Crystal & Symmetry & System & Method & Formation energy [eV] \\
\hline
AgCu2Ni3Sn2 & P-4m2, tetragonal & neutral Cu-on-Sn antisite (CuSn), 32-atom cell, from the pure elements & r²SCAN & 0.5 \\